Computed values

Ti4Ta2Zn3C3 in C2/c was studied in r²SCAN, where its carbon 2p occupation number per atom equals 3.4 and its occupied C 2p band center relative to the Fermi level equals -4.00 eV. Y2BiGaS6 in P21/m was studied in r2SCAN+rVV10, where its yttrium 4d occupation number per atom equals 1.7, its bismuth 6s occupation number per atom equals 1.9, its Bi 6s-band center vs. VBM (occupied states) equals -9.84 eV, its bismuth 6p occupation number per atom equals 2.1, its gallium 4s occupation number per atom equals 0.9 and its Ga 4s-band center vs. VBM (occupied states) equals -7.23 eV. Within r2SCAN+U+rVV10, Tl2MnGeBr6 in R-3 is found to have a thallium 6s occupation number per atom of 2.0, a Tl 6s-band center vs. VBM (occupied states) of -4.03 eV, a thallium 6p occupation number per atom of 0.7, a manganese 3d occupation number per atom of 5.2, a Mn 3d-band center vs. VBM (occupied states) of -3.72 eV and a germanium 4s occupation number per atom of 1.9. K2CuHCl6 in P21/c was studied in r2SCAN+rVV10, where its potassium 3p occupation number per atom equals 6.0, its K 3p-band center vs. VBM (occupied states) equals -11.43 eV, its copper 3d occupation number per atom equals 9.3, its Cu 3d-band center vs. VBM (occupied states) equals -2.67 eV, its hydrogen 1s occupation number per atom equals 0.5 and its H 1s-band center vs. VBM (occupied states) equals -4.79 eV. Sn3TeSe6 in P21/m was studied in r2SCAN+rVV10, where its selenium 4p occupation number per atom equals 4.4 and its occupied Se 4p band center relative to the Fermi level equals -3.03 eV. Within r2SCAN+U, double perovskite Sr2NiUO6 is found to have an oxygen 2p occupation number per atom of 4.9 and an O 2p-band center vs. VBM (occupied states) of -2.52 eV. YCu3Zn2 in P6/mmm was studied in r²SCAN, where its yttrium 4d occupation number per atom equals 2.5, its occupied Y 4d band center relative to the Fermi level equals -2.37 eV, its copper 3d occupation number per atom equals 9.8, its occupied Cu 3d band center relative to the Fermi level equals -3.15 eV, its zinc 3d occupation number per atom equals 9.9 and its occupied Zn 3d band center relative to the Fermi level equals -7.61 eV. C14H9IN4O2 in P-1 was studied in r2SCAN+rVV10, where its carbon 2p occupation number per atom equals 2.8, its C 2p-band center vs. VBM (occupied states) equals -4.95 eV, its hydrogen 1s occupation number per atom equals 0.7, its H 1s-band center vs. VBM (occupied states) equals -6.12 eV, its oxygen 2p occupation number per atom equals 4.3 and its O 2p-band center vs. VBM (occupied states) equals -3.96 eV. Ba9Ge3N2 in P-3m1 was studied in r²SCAN, where its nitrogen 2p occupation number per atom equals 4.7 and its occupied N 2p band center relative to the Fermi level equals -2.43 eV. Within r2SCAN+U+rVV10, TlBaMnBr5 in C2/c is found to have a thallium 6s occupation number per atom of 2.0, a Tl 6s-band center vs. VBM (occupied states) of -3.23 eV, a thallium 6p occupation number per atom of 0.7, a barium 5p occupation number per atom of 6.0, a Ba 5p-band center vs. VBM (occupied states) of -11.29 eV and a manganese 3d occupation number per atom of 5.2. Within r²SCAN, ThRhSi3 in I4mm is found to have a thorium 6d occupation number per atom of 2.8, an occupied Th 6d band center relative to the Fermi level of -3.78 eV, a thorium 5f occupation number per atom of 0.7, an occupied Th 5f band center relative to the Fermi level of -2.08 eV, a rhodium 4d occupation number per atom of 8.4 and an occupied Rh 4d band center relative to the Fermi level of -3.83 eV. Within r2SCAN+rVV10, C24H34N2O12 in P-1 is found to have a nitrogen 2p occupation number per atom of 3.9 and a N 2p-band center vs. VBM (occupied states) of -7.76 eV. Within r²SCAN, LiSr2Pt4Si3 in P-4m2 is found to have a platinum 5d occupation number per atom of 9.1, an occupied Pt 5d band center relative to the Fermi level of -3.84 eV, a silicon 3p occupation number per atom of 3.1 and an occupied Si 3p band center relative to the Fermi level of -3.74 eV. C5H3N3O5 in Pna21 was studied in r2SCAN+rVV10, where its nitrogen 2p occupation number per atom equals 2.3 and its N 2p-band center vs. VBM (occupied states) equals -6.94 eV. Within r²SCAN, Tc2C in P63/mmc is found to have a technetium 4d occupation number per atom of 5.8, an occupied Tc 4d band center relative to the Fermi level of -3.18 eV, a carbon 2p occupation number per atom of 3.2 and an occupied C 2p band center relative to the Fermi level of -4.84 eV. Within r2SCAN+rVV10, C6H5CuOS in P212121 is found to have an oxygen 2p occupation number per atom of 4.6, an O 2p-band center vs. VBM (occupied states) of -6.61 eV, a sulfur 3p occupation number per atom of 4.5 and a S 3p-band center vs. VBM (occupied states) of -4.80 eV. Within r2SCAN+rVV10, La5Ge2P2 in Cmce is found to have a lanthanum 5d occupation number per atom of 2.1, a lanthanum 4f occupation number per atom of 0.2, an occupied La 4f band center relative to the Fermi level of -1.76 eV, a germanium 4s occupation number per atom of 1.3, an occupied Ge 4s band center relative to the Fermi level of -8.02 eV and a germanium 4p occupation number per atom of 2.8. Within r²SCAN, Ag2AuSn4 in C2/m is found to have a silver 4d occupation number per atom of 9.8, an occupied Ag 4d band center relative to the Fermi level of -5.39 eV, a gold 5d occupation number per atom of 9.6, an occupied Au 5d band center relative to the Fermi level of -5.32 eV, a tin 5s occupation number per atom of 1.7 and an occupied Sn 5s band center relative to the Fermi level of -7.08 eV. LaPd2Pt in P4/mmm was studied in r²SCAN, where its platinum 5d occupation number per atom equals 9.0 and its occupied Pt 5d band center relative to the Fermi level equals -2.65 eV. Within r²SCAN, CoScTe in F-43m is found to have a cobalt 3d occupation number per atom of 8.2, a Co 3d-band center vs. VBM (occupied states) of -1.20 eV, a scandium 3d occupation number per atom of 2.1, a Sc 3d-band center vs. VBM (occupied states) of -2.05 eV, a tellurium 5s occupation number per atom of 1.6 and a Te 5s-band center vs. VBM (occupied states) of -12.75 eV. Rb2AuAs in Cmcm was studied in r2SCAN+rVV10, where its rubidium 4p occupation number per atom equals 6.0, its Rb 4p-band center vs. VBM (occupied states) equals -12.27 eV, its gold 5d occupation number per atom equals 9.7, its Au 5d-band center vs. VBM (occupied states) equals -3.84 eV, its arsenic 4s occupation number per atom equals 1.8 and its As 4s-band center vs. VBM (occupied states) equals -9.98 eV. Within r²SCAN, Mg3Ag5In in P63/mcm is found to have a silver 4d occupation number per atom of 9.9, an occupied Ag 4d band center relative to the Fermi level of -5.25 eV, an indium 5s occupation number per atom of 1.3, an occupied In 5s band center relative to the Fermi level of -6.13 eV, an indium 5p occupation number per atom of 3.1 and an occupied In 5p band center relative to the Fermi level of -3.39 eV. Within r²SCAN, NiRuGe4 in I4/mcm is found to have a germanium 4p occupation number per atom of 2.6 and an occupied Ge 4p band center relative to the Fermi level of -4.20 eV. U4CoGa12 in Im-3m was studied in r²SCAN, where its gallium 4s occupation number per atom equals 1.0, its occupied Ga 4s band center relative to the Fermi level equals -6.18 eV, its gallium 4p occupation number per atom equals 1.8 and its occupied Ga 4p band center relative to the Fermi level equals -3.07 eV. Within r²SCAN, ZrNbAg in P4/nmm is found to have a zirconium 4d occupation number per atom of 3.1, an occupied Zr 4d band center relative to the Fermi level of -1.71 eV, a niobium 4d occupation number per atom of 4.3, an occupied Nb 4d band center relative to the Fermi level of -1.57 eV, a silver 4d occupation number per atom of 9.7 and an occupied Ag 4d band center relative to the Fermi level of -5.35 eV. Within r²SCAN, CsBiTeO6 in P312 is found to have a tellurium 5s occupation number per atom of 0.7, a Te 5s-band center vs. VBM (occupied states) of -8.94 eV, a tellurium 5p occupation number per atom of 1.3, a Te 5p-band center vs. VBM (occupied states) of -4.54 eV, an oxygen 2p occupation number per atom of 5.0 and an O 2p-band center vs. VBM (occupied states) of -1.73 eV. MnWMoO6 in Pc was studied in r2SCAN+U, where its oxygen 2p occupation number per atom equals 4.9 and its O 2p-band center vs. VBM (occupied states) equals -4.22 eV. PdPtCuIn in Pmmm was studied in r²SCAN, where its palladium 4d occupation number per atom equals 9.4, its occupied Pd 4d band center relative to the Fermi level equals -3.11 eV, its platinum 5d occupation number per atom equals 9.1, its occupied Pt 5d band center relative to the Fermi level equals -3.17 eV, its copper 3d occupation number per atom equals 9.7 and its occupied Cu 3d band center relative to the Fermi level equals -2.55 eV. SrPa2N4 in Cmcm was studied in r²SCAN, where its protactinium 6d occupation number per atom equals 2.0, its Pa 6d-band center vs. VBM (occupied states) equals -2.76 eV, its protactinium 5f occupation number per atom equals 1.6, its Pa 5f-band center vs. VBM (occupied states) equals -1.52 eV, its nitrogen 2p occupation number per atom equals 3.9 and its N 2p-band center vs. VBM (occupied states) equals -1.94 eV. Ni2IrPdSi2 in P4mm was studied in r²SCAN, where its silicon 3p occupation number per atom equals 2.9 and its occupied Si 3p band center relative to the Fermi level equals -4.82 eV. La6FeGe2S14 in P3 was studied in r²SCAN, where its lanthanum 5d occupation number per atom equals 1.7, its lanthanum 4f occupation number per atom equals 0.2, its La 4f-band center vs. VBM (occupied states) equals -2.31 eV, its iron 3d occupation number per atom equals 6.3, its Fe 3d-band center vs. VBM (occupied states) equals -3.19 eV and its germanium 4s occupation number per atom equals 1.1. CeMnGe in P4/nmm was studied in r²SCAN, where its cerium 5d occupation number per atom equals 2.2, its occupied Ce 5d band center relative to the Fermi level equals -2.18 eV, its cerium 4f occupation number per atom equals 1.2, its occupied Ce 4f band center relative to the Fermi level equals -0.42 eV, its manganese 3d occupation number per atom equals 5.5 and its occupied Mn 3d band center relative to the Fermi level equals -3.47 eV.